{"compound": "Si in place of Al at the Al3Sc(111) / TaN(0001) (WC-type, N-terminated) coincidence interface", "system": "one solute atom per 0.87 nm², matched at 1:4 surface cells, rotated by 0°, TaN strained by -1.6% and -1.6%", "method": "GGA-PBEsol", "remark": "not checked against measurements; an idealized interface, with no sites tried inside the TaN", "impurity segregation energy at the most favourable site with respect to a substitutional lattice site in bulk Al3Sc (negative = exothermic) [eV]": -0.10}
{"compound": "amorphous InGaZnO4", "system": "O atom (neighbours Ga at 1.90 Å (which has 4 O), In at 2.12 Å (5 O), In at 2.30 Å (5 O), In at 2.59 Å (6 O); 3.93 Å from the defect) at an O vacancy (charge +2; the missing O was bonded to 1 In, 1 Ga and 1 Zn; nearest metals In at 2.2 Å, Ga at 2.4 Å, Zn at 2.7 Å, Zn at 2.8 Å and In at 3.2 Å), 1 eV broadening, energy scale calibrated to ZnO's measured peak", "method": "r2SCAN with half a core hole", "remark": "such values missed their lab check; a learned potential made the glass", "O K-edge absorption threshold (taken at a cross-section of 0.25 Mb) [eV]": 531.82, "center of mass of the O K-edge XAS spectrum between 528 and 548 eV [eV]": 538.15, "X-ray absorption peak energy Ep (O K edge, 1st of 2 peaks) [eV]": 534.2, "energy of the 2nd of 2 peaks in the O K-edge XANES [eV]": 536.8}